Simulation summary

GGA-PBEsol predicts that Ti substituting for Cu at the (211) twin boundary in θ-CuAl2 (number of solute atoms per unit GB area = 1.36 nm⁻²) (remark: not checked against measurements; may include another fault beside the boundary; a lower, rearranged form isn't counted) has a segregation energy from the same sort of site in bulk CuAl2 (negative if bound) at the most stable site of -0.62 eV.